With rev-vdW-DF2, we obtain for an α-In2Se3 bilayer with inward-facing fourfold-coordinated sides along the AcBbA BcCaB → AcBbA CaAbC sliding path (vertical pressure Pz = 1 GPa, site labels in bottom-up order, uppercase anions) (remark: the same calculation in r2SCAN+rVV10 missed its lab check; a layer's own planes slip at some shifts, so it may keep its form only by symmetry; sensitive to the choice of valence shells) a width of a shear domain wall (Frenkel-Kontorova model) of 2.76 nm.